Al₃NbO₇ (Cmcm) | SevenNet-l3i5 (machine-learned potential) | volume: 12.8 Å^3/atom
AlNbMo4 (P-3m1) | PET-OMat-S (machine-learned potential) (remark: without LO-TO splitting) | maximum zone-center phonon frequency (no LO-TO splitting): 359 cm⁻¹